1. Mo in Im-3m, N-S pair (interstitial N and S on Mo's site), 108-site supercell, 2.40 Å apart, sharing no host neighbours, N beside 5 Mo: PBEsol on rescaled r2SCAN geometries (remark: not checked against measurements; the interaction reaches far, so further shells and periodic images may matter) E_bind (> 0 attractive, < 0 repulsive) 0.993 eV
2. Cu in Fm-3m, Co-C pair (Co on Cu's site and interstitial C), 108-site supercell, 4.03 Å apart, sharing 1 host neighbour, C beside 6 Cu: r²SCAN (remark: not checked against measurements; a lower filling of the d orbitals may be missing) E_bind (> 0 attractive, < 0 repulsive) 0.005 eV
3. Co in Fm-3m, C-C pair (interstitial C), 108-site supercell, 3.72 Å apart, sharing 1 host neighbour, each C beside 6 Co: PBEsol on rescaled r2SCAN geometries (remark: not checked against measurements) E_bind (> 0 attractive, < 0 repulsive) -0.197 eV